Computed values

H interstitial in amorphous In-Ga-Zn-O (In:Ga:Zn = 2:2:1), mean over samples by HSE06 (relaxed in HSE06) (remark: a learned potential made the glass; not checked against measurements; the RPA puts such levels lower in energy; some of its traps are shallow in r2SCAN, and may ionise in a larger cell) => energy separation EC − ET for the +1/-1 transition between the lowest-energy sites of the two charge states -0.48 eV
amorphous In-Ga-Zn-O (In:Ga:Zn = 4:2:3), In atom (neighbours O at 2.07, 2.12, 2.18 and 2.19 Å; H at 1.78 Å; nearest metal Zn at 3.20 Å; 1.78 Å from the defect) at interstitial H (charge -1; as H on metal; nearest metals In at 1.8 Å, Zn at 1.8 Å, Ga at 2.8 Å, In at 2.9 Å and Zn at 3.0 Å) by LAK ΔSCF on r2SCAN geometries (remark: not checked against measurements; a learned potential made the glass; usually not the lowest form at this charge; without the cell's charged background, about 0.2 eV higher per unit of positive charge) => core-electron binding energy shift ΔCEBE of In 3d from the In mean in the defect-free film -0.09 eV
Ru(CH3)(CO)2 adsorbed on the Ru (0001) facet by rev-vdW-DF2 => q_Bader(ads) -0.84 e, work function change upon adsorption at one adsorbate per 1.02 nm² 0.00 eV, ω_max of the adsorbate (harmonic) 3057 cm⁻¹
OH⁻-mediated In–As bond scission in the InAs model cluster In(OH)2(H2O)-AsH2 in water, 3 further explicit waters, etchant at 1 mol/L, hydrolysis by DLPNO-CCSD(T)/CBS//B3LYP-D4 plus ωB97M-V/SMD solvation (remark: this method missed its lab check; includes the metal's uptake of water; the metal may hold too few waters) => Gibbs energy change ΔG for forming the prereaction complex from the separated reactants at 25 °C -36.9 kJ/mol, Gibbs energy of the intermediate relative to the separated reactants (with the bond broken and no new group other than water on the metal, 25 °C) 64.2 kJ/mol, G(TS2) − G(separated reactants) for H transfer at 25 °C 76.7 kJ/mol, Gibbs free energy of the product complex relative to the separated reactants at 25 °C 7.1 kJ/mol
gaseous Ni(CO)2(NH3), name: amminedicarbonylnickel by binary-encounter-Bethe (BEB) theory on Hartree-Fock orbitals with an ωB97M-V threshold (remark: not checked against measurements; its ionization threshold is unsure; Hartree-Fock's electronic state may differ from DFT's) => total electron-impact ionization cross section Q_ion(8 eV) 0.105 Å², total electron-impact ionization cross section Q_ion(10 eV) 0.309 Å², total electron-impact ionization cross section Q_ion(12 eV) 0.638 Å², total electron-impact ionization cross section Q_ion(15 eV) 1.23 Å², total electron-impact ionization cross section Q_ion(20 eV) 2.85 Å², total electron-impact ionization cross section Q_ion(30 eV) 6.27 Å²
InGaZnO4 (R3m) with Ti on 6.25% of the Ga sites (7.7×10²⁰ cm⁻³), crystal with Ga and Zn in separate layers, periodic array of neutral dopants, at the undoped r2SCAN lattice, no spin-orbit coupling by r²SCAN (remark: the same calculation in HSE06 missed its lab check) => calculated carrier-induced bandgap shift at matched electron density (undoped host, uniform neutralising background) -0.001 eV, optical band gap widening (undoped host, same electron concentration, jellium background) 1.007 eV, optical mass m_opt with the donors replaced by host atoms and jellium at the same free-electron count 0.390 m₀, intraband plasma frequency of the pure host at equal electron doping with a homogeneous neutralizing background 1.65 eV
W(110)-supported In4 cluster, lowest heaped or upright form by r2SCAN+rVV10 => r_min(In-In) within the cluster 2.90 Å, nearest-neighbor distance to a surface W atom 2.76 Å, Bader net charge on the supported cluster (positive = electron-deficient) 0.20 e, cluster net spin magnetic moment from Hirshfeld analysis 0.0 μB, E_adh, frozen free-cluster reference (positive = bound) 8.40 eV
the aqueous cleavage of the Si-H bond of SiH2(GeH3)-H (a cluster model of SiGe) by OH⁻, 3 further explicit waters, etchant at 1 mol/L, associative path by B3LYP-D4/C-PCM (remark: this method missed its lab check) => Gibbs free energy rise ΔG (25 °C, between the two barrier-defining points of ωB97M-V) 92.1 kJ/mol
δ′-Ti2N (space group #141) by r2SCAN + Boltzmann transport with electron-phonon scattering (remark: this method missed its lab check) => phonon-limited electrical resistivity along a at 295 K 34.8 micro-ohm cm, electron-phonon resistivity at 295 K along [001] 44.8 micro-ohm cm, electron-phonon resistivity ρe-ph at 295 K (inverse of the orientationally averaged conductivity) 37.6 micro-ohm cm, EMFP at 295 K (ρλ product / phonon-limited resistivity) 4.82 nm
a vacancy of O at the 180° domain wall on (010) in polar orthorhombic (Pca21) Hf0.5Zr0.5O2, with the tetragonal pattern reversed and the polar layers in register, which is locally Pbca, cations ordered in planes that alternate along c, charge 0, defect at (0.25, 0.75, 0.25) of the non-polar parent's cell, 3-fold O site, one defect per 53 Å² of wall by r2SCAN on r2SCAN+rVV10 geometries (remark: not checked against measurements) => domain-wall binding energy of the defect (positive = bound) 0.013 eV, unsigned energy difference of the defect between the two domains 0.001 eV
3C-SiC (space group #216), aluminum on the silicon site (AlSi), charge -1 by HSE06 => d_Al–C (4 nearest C) 1.97 Å, Al–C stretching force constant for the 4 nearest C neighbors 9.0 eV/Å²
CH3 overlayer on tetragonal MoSi2(110) (mixed Mo/Si termination), 1.25 nm² cell by RPBE//rev-vdW-DF2 (remark: not checked against measurements; the surface itself rearranges) => average adsorption energy per adsorbate at a coverage of 8.8 nm⁻² (negative if bound) -1.24 eV, average adsorption energy per adsorbate at a coverage of 9.6 nm⁻² (negative if bound) -1.15 eV, average adsorption energy per adsorbate at a coverage of 10.4 nm⁻² (negative if bound) -1.01 eV
AlN (wurtzite, overall cation-site occupancy: Mg 25%, Zr 25%, adjacent basal planes filled with dopants in turn), stress-free, Al24Mg12Zr12N48 cell by HSE06 => static dielectric constant perpendicular to c at fixed strain 9.99, εzz (static, z ∥ c) at constant strain 11.11
amorphous SiO2 with 4.1 OH per nm², reaction O-H* + CoCp2 → O-Co(C5H5)* + CpH (CoCp2 = bis(cyclopentadienyl)cobalt), 1.45 nm² cell by optB88-vdW//r2SCAN+rVV10 (remark: r2SCAN+rVV10 missed its lab check on barriers; a spin crossing wasn't calculated; one patch of a glass that a learned potential made; other bonds change too; the slab has a lower form) => activation barrier from the adsorbed state 0.82 eV, ΔETS (vs. separated reactants) -0.26 eV
6.25 cat% Al-doped polar orthorhombic HfO2 (Pca21) with charge-compensating vacancies on 1.56% of the oxygen sites and dopants sequentially filling neighboring cation layers perpendicular to the c axis, stress-free, Hf30Al2O63 cell, uniform polarization reversal with the polar and spacer layers swapping roles by GGA-PBEsol (remark: not checked against measurements) => total energy change on polarization reversal with the dopant configuration frozen 26.5 meV per formula unit, spontaneous polarization Ps (half the switched charge along c) 47.9 μC/cm²
gas-phase ion-pair formation e⁻ + iPr-amd → (CH3)2CHNCNCH(CH3)2⁺ + CH3⁻ + e⁻, parent molecule: the neutral radical of the N,N'-diisopropylacetamidinato ligand by PBE0-D3(BJ)//ωB97X-D3(BJ) (remark: not checked against measurements) => thermochemical threshold at 0 K 9.36 eV
α-Ti (space group P63/mmc), Cu on Ti's site next to a vacancy of Ti, in the lowest form on its migration path by RPBE (remark: a rival form or path lies close; the same calculation in PBEsol missed its lab check) => trace of the relaxation volume tensor -12.3 Å³
initially clean Ge(100)-p(2×2) with buckled dimers after adsorption of 7.8 H atoms per nm², 1.28 nm² cell by r2SCAN+rVV10 (remark: a rebuilt layer, which a real surface needn't reach; this method missed its lab check on level shifts) => vacuum level offset between the modified and unmodified surfaces (modified minus unmodified), referenced to the bulk-like region of the slab -0.21 eV
freestanding (001)-oriented ZrO2 thin film 3 cation layers thick, cut from the ferroelectric orthorhombic Pca2_1 phase, polar axis c, with 1 × (F⁻ added on the positive face and O replaced by F on the negative face) per 27 Å² cell by r2SCAN+rVV10 (remark: not checked against measurements) => ⟨M–F⟩ bond length of 2-coordinated F at the negative polar (P⁻) termination 2.16 Å, average partial charge (Bader) of F with cation coordination number 2 at the negative polar surface -0.77 e, ⟨M–O⟩ bond length of 2-coordinated O at the negative polar (P⁻) termination 1.99 Å, average partial charge (Bader) of O with cation coordination number 2 at the negative polar surface -1.20 e, ⟨M–O⟩ bond length of 3-coordinated O at the negative polar (P⁻) termination 2.17 Å, average partial charge (Bader) of O with cation coordination number 3 at the negative polar surface -1.34 e
single zirconium atom on the (111) face of nickel by r2SCAN+rVV10 (remark: this method missed its lab check on metal adatoms) => adsorption energy relative to the free atom (negative = bound) -6.229 eV
F2 adsorbate on a distorted, bare cubic TaN(100) slab, coverage 0.65 per nm², reacted: split into 2 × F (on Ta), 1 F-F bond opened by RPBE (remark: the thin slab distorts; the surface is metastable, as it has a lower form) => shortest adsorbate–surface F–Ta distance 1.93 Å
initially clean TiN(100) with 1.4 nm⁻² N exchanged for O, 0.71 nm² cell by r2SCAN+rVV10 => φ 2.71 eV, shift in work function (ΔΦ) caused by the surface modification -0.10 eV
V3GeN (space group #63), r2SCAN structure, axes a < c < b by HSE06 + Boltzmann transport with a constant relaxation time (remark: the same calculation in r2SCAN missed its lab check on Hall coefficients for a constant mean free path; a lower, magnetic state may exist; a component's sign depends on the scattering that is assumed) => ordinary Hall coefficient for B ∥ a and ωcτ ≪ 1 at 295 K (RH < 0 for electrons) -1.22 ×10⁻¹⁰ m³/C, ordinary Hall coefficient R0 at 295 K in a weak field parallel to b (negative for electron-like carriers) -0.757 ×10⁻¹⁰ m³/C, ordinary weak-field Hall coefficient at 295 K with the field along the c axis (negative for electron-like carriers) -5.79 ×10⁻¹⁰ m³/C, ordinary ⟨RH⟩ (295 K, B → 0, orientation average) -2.59 ×10⁻¹⁰ m³/C
antipolar Pbca phase of ZrO2 with 3.12% of the cations replaced by Gd, another 3.12% by Ga and 1.56% of the O atoms removed for charge compensation, stress-free, one quasi-random Zr30GdGaO63 cell by HSE06 on r2SCAN+rVV10 geometries (remark: not checked against measurements; 4f levels left out) => calculated electronic band gap (counting any defect levels) 5.3 eV
wurtzite ZnO with Ti on 2.08% of the cation sites and compensating vacancies on 2.08% of the cation sites, stress-free, one quasi-random Zn46TiO48 cell, lowest unconstrained path found for polarization reversal in 48 formula units by r2SCAN+rVV10 => volume per cation at the transition state 23.89 Å³, axial ratio c/a at the transition state 1.599, calculated electronic band gap (at the transition state) 1.2 eV
amorphous In-Ga-Zn-O (In:Ga:Zn = 3:1:1), In atom (bonded to 6 O; 3.81 Å from the defect) at interstitial H (charge +1; as a hydroxyl; nearest metals Zn at 2.4 Å, In at 2.6 Å, Ga at 2.7 Å, In at 3.1 Å and In at 3.1 Å) by r²SCAN (remark: not checked against measurements; a learned potential made the glass; without the cell's charged background, about 0.2 eV higher per unit of positive charge; with the core hole its sign may differ) => initial-state ΔBE(In 1s) vs. the In mean in the defect-free film -0.33 eV, change in the atom's initial-state In 1s binding energy on introducing the defect 0.02 eV
COS adsorbed on a β-Si3N4(0001) surface terminated with 6.0 NH2 nm⁻² and 6.0 NH nm⁻², coverage 0.67 per nm², intact by RPBE-D3//r2SCAN+rVV10 (remark: not checked against measurements) => binding energy to the surface (negative if bound) -0.26 eV
Ni2TaTeSe (space group #62), r2SCAN structure, axes b < a < c by r2SCAN + spin-orbit coupling + Boltzmann transport with a constant mean free path (remark: the same calculation in r2SCAN missed its lab check; without dispersion, so weakly bound layers or chains may lie too far apart; a component's sign depends on the scattering that is assumed; so anisotropic that a polycrystal's value can lie far from the mean; numerically unsure, as it hardly conducts in one direction) => ordinary Hall coefficient for B ∥ a and ωcτ ≪ 1 at 295 K (RH < 0 for electrons) 3.52 ×10⁻¹⁰ m³/C, ordinary Hall coefficient R0 at 295 K in a weak field parallel to b (negative for electron-like carriers) 0.627 ×10⁻¹⁰ m³/C, ordinary weak-field Hall coefficient at 295 K with the field along the c axis (negative for electron-like carriers) 5.81 ×10⁻¹⁰ m³/C, ordinary ⟨RH⟩ (295 K, B → 0, orientation average) 3.32 ×10⁻¹⁰ m³/C
amorphous Al2O3 with 7.2 OH groups/nm², surface Al atom (bonded to 3 O, and to S of the adsorbate; 1.7 Å below the adsorbate-free surface's top heavy atom) beside reacted atomic S (turned into HOS (with OH from the slab, on Al)), coverage 0.90 per nm² by r2SCAN ΔSCF on r2SCAN+rVV10 geometries (remark: its lab check passed, but had no case like this; one small patch, and a learned potential made the glass; the surface is metastable, as it has a lower form; its calibration, in a metal, may not carry over; other products may be lower) => Al 2p3/2 core-level binding energy (CLBE, from the surface's pre-adsorption vacuum level, aligned to one measured peak) 79.64 eV
SiHCl* → SiH* + Cl* on the Si-terminated TaSi2(10-12) surface by r2SCAN+rVV10//rev-vdW-DF2 (remark: the same calculation in rev-vdW-DF2 missed its lab check) => activation energy from the adsorbed reactant 0.76 eV
CH3N* → CH2N* + H* on the Al-terminated Al3Ta(110) surface by RPBE//rev-vdW-DF2 => activation energy from the adsorbed reactant 1.18 eV
Sn at a Σ = 19 (116)[1-10] symmetric tilt GB in body-centred cubic Mo, substituting for Mo 1.6 Å from the boundary plane, one solute atom per 0.61 nm² by r²SCAN (remark: this method missed its lab check) => segregation energy ΔE_seg from a bulk Mo substitutional site (negative if bound) -1.15 eV